{"formula": "InAl2AsSb2", "sg": "Cm", "xc": "PBE", "theoretical smallest direct gap [eV]": 0.382}
{"formula": "γ-CuI", "sg": "F-43m", "xc": "HSE06", "theoretical smallest direct gap [eV]": 2.659, "experiment": "band gap = 3.1 eV (γ, direct)"}
{"formula": "PbHgSeTe", "sg": "No. 186", "case": "under biaxial strain of +1.6% in the (0001) plane", "xc": "HSE06", "theoretical smallest direct gap [eV]": 0.901}
{"formula": "PbCdSe2", "sg": "Cm", "xc": "PBEsol", "theoretical smallest direct gap [eV]": 1.022}
{"formula": "Ca3AsPO8", "sg": "No. 160", "case": "under uniaxial strain of +1% in the [11-20] direction", "xc": "HSE06@PBE", "theoretical smallest direct gap [eV]": 6.394}
{"formula": "LaScTa2O8", "sg": "No. 8", "case": "under uniaxial strain of +1% in the [100] direction", "xc": "PBEsol", "theoretical smallest direct gap [eV]": 3.719}
{"formula": "trigonal Te", "sg": "P3121", "case": "+0.75% biaxial strain in the (10-10) plane", "xc": "HSE06+D3(BJ)", "theoretical smallest direct gap [eV]": 0.603, "experiment": "unstrained Te (hexagonal, P3121): band gap = 0.34 eV"}
{"formula": "Janus SnSSe", "case": "under uniaxial strain of +2.4% in the [11-20] direction", "xc": "PBE+D3(BJ)", "theoretical smallest direct gap [eV]": 0.979}
{"formula": "GaTe", "case": "nanosheet, +3% in-plane biaxial strain", "xc": "HSE06@PBE", "theoretical smallest direct gap [eV]": 2.009}
{"formula": "Sc3Y3AlN7", "sg": "No. 8", "xc": "HSE06", "theoretical smallest direct gap [eV]": 1.980}
{"formula": "rock-salt MgS", "sg": "Fm-3m", "xc": "PBEsol", "theoretical smallest direct gap [eV]": 3.700}
{"formula": "Sn4S2TeSe", "sg": "No. 6", "case": "under biaxial strain of +2.4% in the (001) plane", "xc": "GW (G0W0@PBE)", "theoretical smallest direct gap [eV]": 1.141}